| formula | symmetry | system | method | remark | substitutional energy [eV] |
|---|---|---|---|---|---|
| tetragonal ThRh2B2C | I4/mmm, No. 139 | Ga(B), 1 out of 10 | OFR2 | doubtful: it includes the strain energy of another functional's geometry | 1.76 |
| PdIn | Pm-3m | Sc substituting for In, 1 in 16 | AM05 | doubtful: it includes the strain energy of another functional's geometry | -1.20 |
| 2H-tantalum diselenide | - | Ru(Ta), 1 out of 8 | r2SCAN+D3(BJ) | doubtful: the cells may be in different spin or electronic states, so their differences needn't come from the stated change | 0.59 |
| rhombohedral Cd2HgSe3 | R3, No. 146 | Zn(Cd) (site 2 of 2), 1 out of 8 | PBEsol | - | -0.13 |